First-principles data

When Mo₂SSe₂Te [P3m1, no. 156] (ordered P3m1 structure with 4% unlike-atom pairs) is calculated with r2SCAN+D3(BJ), the energy per atom referenced to the P3m1-ordered phase with 31% unlike pairs is -2.426 meV per atom.